Computed values

compound  case  functional  isotropic hyperfine interaction with the oxygen-17 nucleus [MHz]  uniaxial hyperfine constant b of the oxygen-17 nucleus (A∥ = a + 2b) [MHz]  e²qQ/h for ¹⁷O [MHz]  ∫(ρ↑ − ρ↓) dV over the atom's Voronoi cell [electrons]
baddeleyite-type HfO₂  Cr atom occupying a Hf lattice site, charge -1, spin 3/2, about C1 symmetry, nucleus: O with 3 Hf at 2.07 to 2.12 Å, 2.75 Å from the atom with the most spin  DD-PBE0 on HSE06 geometries  -3.22  -1.10  2.08  0.016